With RPBE on rescaled r²SCAN geometries, we obtain for Ar at a vacancy trap on the Si sublattice of cobalt disilicide (Fm-3m) (remark: not checked against measurements) a common logarithm of the vacancy content per matrix atom that puts half of the Ar in Ar–vacancy complexes at 100 °C of -26.8, a common logarithm of the vacancy content per matrix atom that puts half of the Ar in Ar–vacancy complexes at 400 °C of -14.7 and a common logarithm of the vacancy content per matrix atom that puts half of the Ar in Ar–vacancy complexes at 800 °C of -9.1.
With r²SCAN+rVV10 on rescaled r²SCAN geometries, we obtain for Ar at a vacancy trap on the Si sublattice of trimolybdenum silicide (Pm-3n) (remark: not checked against measurements; the small cell strains the interstitial, raising its energy) a common logarithm of the vacancy content per matrix atom that puts half of the Ar in Ar–vacancy complexes at 100 °C of -94.5, a common logarithm of the vacancy content per matrix atom that puts half of the Ar in Ar–vacancy complexes at 400 °C of -53.0 and a common logarithm of the vacancy content per matrix atom that puts half of the Ar in Ar–vacancy complexes at 800 °C of -33.8.
With PBEsol on rescaled r²SCAN geometries, we obtain for Ar at a vacancy trap on the Al sublattice of ScAl (Pm-3m) (remark: not checked against measurements) a common logarithm of the vacancy content per matrix atom that puts half of the Ar in Ar–vacancy complexes at 100 °C of -45.4, a common logarithm of the vacancy content per matrix atom that puts half of the Ar in Ar–vacancy complexes at 400 °C of -25.7 and a common logarithm of the vacancy content per matrix atom that puts half of the Ar in Ar–vacancy complexes at 800 °C of -16.5.
With PBEsol on rescaled r²SCAN geometries, we obtain for Ar trapped at a vacancy of Ti in TiC (Fm-3m) (remark: not checked against measurements; the lowest interstitial has a host atom off its site, which may take a high barrier to reach; the lone vacancy reconstructs, with host C displaced off the lattice sites) a common logarithm of the vacancy content per matrix atom that puts half of the Ar in Ar–vacancy complexes at 100 °C of -52.8, a common logarithm of the vacancy content per matrix atom that puts half of the Ar in Ar–vacancy complexes at 400 °C of -29.1 and a common logarithm of the vacancy content per matrix atom that puts half of the Ar in Ar–vacancy complexes at 800 °C of -18.1.
With r²SCAN+rVV10 on rescaled r²SCAN geometries, we obtain for vacancy-trapped argon in titanium (P63/mmc) (remark: not checked against measurements) a common logarithm of the vacancy content per matrix atom that puts half of the Ar in Ar–vacancy complexes at 100 °C of -36.9, a common logarithm of the vacancy content per matrix atom that puts half of the Ar in Ar–vacancy complexes at 400 °C of -21.3 and a common logarithm of the vacancy content per matrix atom that puts half of the Ar in Ar–vacancy complexes at 800 °C of -14.0.
Calculations on Ar at a vacancy trap on the Pt sublattice of platinum dialuminide (Fm-3m) with RPBE on rescaled r²SCAN geometries (remark: not checked against measurements; the lowest interstitial has a host atom off its site, which may take a high barrier to reach; in the undisturbed crystal it would dissolve less, bind to vacancies much more strongly and perhaps move faster) yield a common logarithm of the vacancy content per matrix atom that puts half of the Ar in Ar–vacancy complexes at 100 °C of -26.5, a common logarithm of the vacancy content per matrix atom that puts half of the Ar in Ar–vacancy complexes at 400 °C of -14.6 and a common logarithm of the vacancy content per matrix atom that puts half of the Ar in Ar–vacancy complexes at 800 °C of -9.1.